r²SCAN+rVV10//rev-vdW-DF2 predicts that the reaction HCOOH* → HCO* + OH* on Mo(110) precovered with 7.1 CO per nm² (1.12 nm² cell) (remark: the same calculation in rev-vdW-DF2 missed its lab check on clean surfaces' barriers; the layer rearranges into a higher form than its reference, and a lower one may exist) has a reverse activation barrier from the separately adsorbed products of 2.13 eV.
r²SCAN+rVV10//rev-vdW-DF2 predicts that the step Si2H6* + I* → SiH3SiH2* + HI* on Si-terminated NbSi2(10-12) at a pre-existing I coverage of 5.2 per nm² (lateral cell area: 1.53 nm²) (remark: the same calculation in rev-vdW-DF2 missed its lab check on clean surfaces' barriers; the layer rearranges into a higher form than its reference, and a lower one may exist; the barrier may be too high, as the path starts above the reactants' lowest state) has a reverse activation barrier from the separately adsorbed products of 2.98 eV.